Computed values

Compound & Space group & Theory & Result \\
\hline
Co7Ni9 & Pm-3m & DFT (r2SCAN) & unscreened plasma energy of free electrons 7.04 eV; plasmonic quality −ε1/ε2 at 633 nm 0.36; sunlight absorbed by an opaque piece 27 %; daylight through a 10 nm film 23 %; mean interband ε2 from 800 to 2500 nm 26 \\
Ba2InBiSb & P21/m & r2SCAN+rVV10 & states at the Fermi level per eV per atom of its element (Ba 5d) 0.15; states at the Fermi level per eV per atom of its element (In 5s) 0.12; states at the Fermi level per eV per atom of its element (In 5p) 0.14; states at the Fermi level per eV per atom of its element (Bi 6s) 0.022; states at the Fermi level per eV per atom of its element (Bi 6p) 0.19; states at the Fermi level per eV per atom of its element (Sb 5s) 0.003 \\